DFT results

DFT (PBEsol) predicts that In₂BN₂P (Imm2) has a bulk modulus of 137 GPa.
r2SCAN meta-GGA predicts that InGa₃AlAs₅ (R3m) has a ΔH_f of -0.5 eV/atom.